InPtLa3 (C2/m, No. 12) was studied in DFT-r2SCAN, where its computed band-gap energy equals 0.00 eV.
Within DFT-r2SCAN, Cu5Y (F-43m, No. 216) is found to have a colour parameter L* of 82, a CIE 1976 a* coordinate of -3, a b* value of 5 and a chroma C* of 6.
Within r²SCAN+rVV10, Cs2CdI3Cl (Immm) is found to have an effective mass of electrons of 0.49 m₀.
Within DFT-r2SCAN, ZnFe2V (P4/mmm, No. 123) is found to have a colour parameter L* of 82, a CIE 1976 a* coordinate of 0.00, a b* value of 4 and a chroma C* of 4.